Calculated properties

Crystal & Space group & Case & Functional & Remark & Isotropic hyperfine parameter a for ¹¹B [MHz] & b(¹¹B) (A∥ = a + 2b) [MHz] \\
\hline
BN & F-43m & Co on B's site, charge 0, spin 1, about Cs symmetry, nucleus: B with 4 N at 1.51 to 1.57 Å, 2.63 Å from the atom with the most spin & r2SCAN on HSE06 geometries & in a test radical the isotropic part was over 25% off the all-electron value & 0.54 & 1.05 \\